Simulation summary

ethylenediamine adsorbed on bare Cu(111), coverage 1.14 per nm², intact | r2SCAN+rVV10 | sum of the net atomic Bader charges over the adsorbate 0.15 e | change in work function on adsorption (ΔΦ) -1.86 eV
gas-phase dissociative ionization e⁻ + Zn(allyl)Cl → ZnCl + allyl⁺ + 2 e⁻ | B2GP-PLYP-D3(BJ)//ωB97X-D3(BJ) (remark: not checked against measurements) | minimum energy thermochemically required for the reaction at 0 K 10.45 eV
gas-phase ligand-exchange reaction Al(CH3)2Cl + SiCl4 → Al(CH3)Cl2 + SiCl3CH3 | transition-state theory with Eckart tunneling on ωB97M-V//ωB97X-D3(BJ) (remark: not checked against measurements) | log10 rate constant (cm3 molecule-1 s-1, 100 °C, high-P limit) -28.4 | log10 rate constant (cm3 molecule-1 s-1, 200 °C, high-P limit) -25.6 | log10 rate constant (cm3 molecule-1 s-1, 300 °C, high-P limit) -23.8 | log10 rate constant (cm3 molecule-1 s-1, 400 °C, high-P limit) -22.6
TS(Nb(CH3)3Cl2 + Si2H6 → Nb(SiH3)(CH3)3Cl + SiH3Cl, gas-phase silylation), singlet path | ωB97X-D3(BJ) | r_Nb–Cl (breaking bond) 2.65 Å | Mayer bond order (MBO) of the Nb–Cl bond being broken 0.49 | length of the Si-Si bond being cleaved 2.48 Å | MBO(Si–Si) for the bond being broken 0.61 | d(Nb–Si) of the forming bond 2.88 Å | Mayer bond order (MBO) of the Nb–Si bond being formed 0.46
subsurface interstitial H under the Nb(110) surface, 1.6 H atoms/nm², most stable site 2.15 to 4.3 Å deep | r2SCAN+rVV10 on rescaled rev-vdW-DF2 geometries (remark: the same calculation in rev-vdW-DF2 missed its lab check on pure metals) | dissolution energy of hydrogen (reference: 0.5 H2 gas, negative means exothermic) -0.54 eV | energy relative to adsorbed H 0.50 eV
a-NbSi2, melt-quenched | r2SCAN on PBEsol geometries (remark: a learned potential made the glass) | approximate niobium share of the summed partial densities of states at the Fermi energy 81 % | approximate silicon share of the summed partial densities of states at the Fermi energy 19 %
a-Al2O3 on a-InGa3Zn2O8, Zn atom (bonded to 3 O at 1.92 to 2.00 Å; 6.2 Å into the amorphous InGa3Zn2O8 from the interface) in a stack | HSE06 (remark: one small model of the interface) | ground-state IAO charge of Zn 1.51 e
the gas-phase dissociation AlH(NiPr2)⁺ → Al(NiPr2) + H⁺ | ωB97M-V//ωB97X-D3(BJ) (remark: not checked against measurements) | dissociation energy D_0 9.36 eV
Li2PdIn (F-43m), averaged over orientations, single crystal with fully diffuse surfaces | RPBE + a Boltzmann size-effect model (remark: not checked against measurements; its bulk resistivity comes from a calculation that missed its lab check) | 295 K resistivity of a square nanowire, 5 nm × 5 nm cross-section 27.9 micro-ohm cm | 295 K resistivity of a square nanowire, 10 nm × 10 nm cross-section 18.6 micro-ohm cm | 295 K resistivity of a square nanowire, 20 nm × 20 nm cross-section 13.9 micro-ohm cm | 295 K resistivity of a square nanowire, 50 nm × 50 nm cross-section 11.2 micro-ohm cm
Ba-doped monoclinic ZrO2 (P21/c) with Ba on 3.12% of cation sites and charge-compensating vacancies on 1.56% of O sites, clamped to the polar phase's (111) plane at +1% biaxial strain, in its own lowest orientation, one quasi-random Zr31BaO63 cell | r2SCAN+rVV10 | Q_Bader(Ba), mean 1.52 e | Q_Bader(Zr), mean 2.67 e | Q_Bader(O), mean -1.34 e
gas-phase dissociative ionization e⁻ + SiF(OMe) → SiF⁺ + OCH3 + 2 e⁻ | CCSD(T)//ωB97X-D3(BJ) (remark: not checked against measurements) | minimum energy thermochemically required for the reaction at 0 K 12.38 eV
O loss from adsorbed O3 to give O2* and O* on Ru(0001) after preadsorption of 1.3 C5H5 per nm², 1.59 nm² cell | optB88-vdW//rev-vdW-DF2 (remark: the same calculation in rev-vdW-DF2 missed its lab check on clean surfaces' barriers; an adsorbed state may be short-lived; it may split as it lands; no saddle, as the path falls straight to the products; a reactant or product has no intact minimum; further bonds break past the saddle) | E_max(proposed path) − E(separately adsorbed products) 3.20 eV
Zr-doped ZnO (P63mc, 1.39% of Zn sites substituted, 5.9×10²⁰ cm⁻³), periodic array of neutral dopants, at the undoped r2SCAN lattice, no spin-orbit coupling | r²SCAN (remark: not checked against measurements) | EF − E_CBM 1.203 eV
NiSi (nickel monosilicide) (Pnma), Ni-site P | r2SCAN + defect scattering theory (remark: not checked against measurements) | average residual resistivity per at.% over crystal directions, dilute limit 31.6 μΩ cm per at.% | dρ_0,a/dc (c → 0) 24.6 μΩ cm per at.% | b-axis residual resistivity per atomic percent in the dilute limit 29.2 μΩ cm per at.% | specific residual resistivity along the c axis (dilute limit) 41.0 μΩ cm per at.%
3-atom iridium nucleus on the clean RuO2(110) surface, lowest form found, unreacted with the surface | r2SCAN+rVV10 (remark: this method missed its lab check; the slab's magnetism may be an artefact) | energy per atom above the bulk-metal reference 2.44 eV | average energy per atom needed to remove all atoms of the cluster from the surface to vacuum as free atoms 5.13 eV
gas-phase reaction SiH4 → SiH3 + H | r2SCAN+rVV10//PBE0-D3(BJ) (remark: not checked against measurements) | ΔHr(T = 298 K) 365.7 kJ mol⁻¹